Formula; Space group; Method; Remark; Mixing enthalpy with respect to C2/m Sn5Se5S and C2/m Pb5Se5S [meV/atom]
Pb3Sn2Se5S; C2/m, monoclinic; GGA-PBEsol; doubtful: the cell and its end members may not have kept one structure; -24.02
Pb4SnSe5S; C2/m, monoclinic; r²SCAN; doubtful: the cell and its end members may not have kept one structure; -14.01